Formula  Symmetry  Theory  Result
rhombohedral CuMnSeTe  R3m, #160  r2SCAN+rVV10  Cu 3d electron count per atom (filled states) 9.7; occupied Cu 3d band centre relative to E<sub>F</sub> -2.53 eV; Mn 3d electron count per atom (filled states) 5.3; occupied Mn 3d band centre relative to E<sub>F</sub> -3.00 eV; Te 5s electron count per atom (filled states) 1.8; occupied Te 5s band centre relative to E<sub>F</sub> -11.19 eV
orthorhombic EuPdPt  Imma, #74  r2SCAN meta-GGA  Eu 5d electron count per atom (filled states) 1.6; occupied Eu 5d band centre relative to E<sub>F</sub> -3.10 eV; Eu 4f electron count per atom (filled states) 6.8; occupied Eu 4f band centre relative to E<sub>F</sub> -0.31 eV; Pd 4d electron count per atom (filled states) 9.3; occupied Pd 4d band centre relative to E<sub>F</sub> -3.00 eV
Pt9CuAl2  P4/mmm  r2SCAN meta-GGA  Pt 5d electron count per atom (filled states) 9.0; occupied Pt 5d band centre relative to E<sub>F</sub> -3.58 eV; Cu 3d electron count per atom (filled states) 9.7; occupied Cu 3d band centre relative to E<sub>F</sub> -2.25 eV; Al 3p electron count per atom (filled states) 2.1; occupied Al 3p band centre relative to E<sub>F</sub> -5.09 eV
K2AgPbF6  P21/c  r2SCAN meta-GGA  K 3p electron count per atom (filled states) 6.0; occupied K 3p band centre relative to E<sub>F</sub> -12.35 eV; Ag 4d electron count per atom (filled states) 9.6; occupied Ag 4d band centre relative to E<sub>F</sub> -1.98 eV; Pb 6s electron count per atom (filled states) 1.6; occupied Pb 6s band centre relative to E<sub>F</sub> -5.83 eV